formula, space group, case, method, remark, calculated band gap [eV]
(100)-oriented In3Ga2AsSb4 surface, "Imm2, orthorhombic", 4.4 Å film, HSE06, -, 1.38
Ti6NO2, P-31m, "(11-20) surface, 10.2 Å film", r²SCAN+D3(BJ), -, 0.00
(001)-oriented PdAu4Ag4 surface, "I4/mmm, tetragonal", 8.0 Å film, HSEsol, -, 0.00
(001)-oriented RhPt2 surface, "I41/amd, tetragonal", 5.8 Å film, HISS, -, 0.00
TaCoCuAl, "F-43m, cubic", -, OFR2, doubtful: the gap is so narrow that the bands may be crossed or inverted, 0.05
VMo3, "Immm, orthorhombic", -, HSE06, -, 0.00
(110)-oriented ZrNiBi surface, "F-43m, cubic", 11.0 Å film, r²SCAN+rVV10, -, 0.00
NiS6F2, "C2/m, monoclinic", -, rVV10, not the ground state, 0.34
(010)-oriented MgBeSe2 surface, "Cm, monoclinic", 5.8 Å film, r2SCAN, -, 2.93
NaTlCl4, "I41/a, tetragonal", -, r2SCAN, -, 2.52
InGaSe3, "Cmc21, orthorhombic", -, N12, -, 0.89
Mo2S3Te, "Pmc21, orthorhombic", "2D slab, 2 layers", sX-LDA, -, 0.68
(101)-oriented SrHF surface, "P4/nmm, tetragonal", 13.3 Å film, HSE06, -, 4.19
Pb2CdI6, "P-31m, trigonal", "2D slab, 1 layer", r²SCAN+rVV10, -, 2.91
(100)-oriented TaNb2C3 surface, "P4/nmm, tetragonal", 9.4 Å film, HISS+SOC, -, 0.00
Rh4Ni5, "I4/mmm, tetragonal", -, r2SCAN, -, 0.00
CaCu2Al, "R3m, rhombohedral", -, HSE12s, -, 0.00
(001)-oriented MgScZn3 surface, "Cmcm, orthorhombic", 6.5 Å film, HSE06, -, 0.00
Sr2CN2F2, P-3m1, "(11-20) surface, 10.0 Å film", HISS, -, 4.20
CaZnPH, "P63mc, hexagonal", -, PBEsol, -, 0.72
MgAuCu2, I4/mmm, "(100) surface, 3.9 Å film", HSEsol+SOC, -, 0.00
VPt4S3Se7, "Cm, monoclinic", "2D slab, 2 layers", HSE06+D3(BJ), -, 0.30
(100)-oriented Hg3SeTe2 surface, "I-4m2, tetragonal", 9.1 Å film, HSE03, -, 0.98
SrLa3Zn2, P4/mmm, "(101) surface, 7.2 Å film", PBEsol, -, 0.00
Lu6AsS4, "Cmcm, orthorhombic", -, HISS, -, 0.00
(001)-oriented ZrNbO4 surface, "C2/m, monoclinic", 19.2 Å film, PBEsol, "doubtful: a missing or small moment may come from starting with too little spin, or none", 0.00
(10-10)-oriented Zn3S2Se surface, "P31m, trigonal", 11.5 Å film, HSE06, -, 3.35
(110)-oriented VAgAl2 surface, "P4/mmm, tetragonal", 7.8 Å film, HSE12s, -, 0.00
Ca2SnS3O, Pmc21, -, PBEsol, -, 0.38
Nb8Mn3Fe5, "Pm-3m, cubic", -, LDA, -, 0.00
(001)-oriented Hf2Mo2C3 surface, "C2/m, monoclinic", 5.2 Å film, HSE06, -, 0.00
AsP5Te6, "Cm, monoclinic", -, r²SCAN+D3(BJ), -, 0.00